Computed values

DFT-PBEsol run on CaZrN2 (R-3m) finished: minimum optical phonon frequency ω_min at the Γ point (imaginary modes negative) = 145.8 cm^-1
DFT-HSE06 run on Al9Y3N2 (P-3m1) finished: minimum optical phonon frequency ω_min at the Γ point (imaginary modes negative) = -236.8 cm^-1
PET-MAD-S 1.6 (machine-learned potential) run on Mg2ZnHg4Te7 (R3m) finished: minimum optical phonon frequency ω_min at the Γ point (imaginary modes negative) = 12.50 cm^-1
HSE06+D3 run on SiHBr3 (P6_3) finished: minimum optical phonon frequency ω_min at the Γ point (imaginary modes negative) = 21.71 cm^-1